DFT results

According to LAK on r2SCAN geometries, a Ga atom (neighbours O at 1.82, 1.83, 1.88 and 1.89 Å; nearest metal Zn at 3.16 Å; 4.67 Å from the defect) at an O vacancy (charge +1; the missing O was bonded to 1 Ga and 2 Zn; nearest metals Ga at 1.8 Å, Zn at 2.0 Å, Zn at 2.2 Å, Zn at 3.0 Å and Ga at 3.6 Å) in low-density amorphous InGaZnO<sub>4</sub> (5.24 g/cm³) (remark: a learned potential made the glass; this form is never the stable one in HSE06) has a net s spin on the atom (in its PAW sphere) of 0.004 electrons, a net p spin on the atom (in its PAW sphere) of 0.005 electrons and a net d spin on the atom (in its PAW sphere) of 0.001 electrons.